amorphous InGaZnO4, Ga atom (bonded to 4 O; to 5 O without the defect; 2.88 Å from the defect) at an O vacancy (charge +2; the missing O was bonded to 1 In, 2 Ga and 1 Zn; nearest metals In at 2.3 Å, Zn at 2.3 Å, Ga at 2.4 Å, Ga at 2.7 Å and Ga at 2.9 Å) / HSE06 on r²SCAN geometries (remark: such values missed their lab check; a learned potential made the glass; includes a lasting rearrangement of the glass) / ⁷¹Ga quadrupole coupling constant (C_Q) 30.3 MHz